{"formula": "ordered FeSi0.25Ge0.75", "sg": "Im-3m", "xc": "MACE-MPA-0 (machine-learned potential)", "incompressibility [GPa]": 242}